Calculated properties

At the r2SCAN with half a core hole level, an O atom (neighbours Ga at 1.83 Å (which has 4 O), Ga at 1.86 Å (4 O), In at 2.25 Å (6 O)) in amorphous InGaZnO4 of low density (5.53 g/cm³) (defect-free, quenched sample 5, 1 eV broadening, energy scale calibrated to ZnO's measured peak) (remark: not checked against measurements; a learned potential made the glass) shows an O K-edge XAS peak cross-section (1st of 4 peaks) of 1.09 Mb, a maximum cross-section σ_max of O K-edge absorption peak 2 of 4 of 1.11 Mb, a maximum cross-section of the 3rd of 4 peaks in the O K-edge absorption spectrum of 0.68 Mb and an O K-edge NEXAFS peak height (absolute cross section, 4th of 4 peaks) of 0.48 Mb.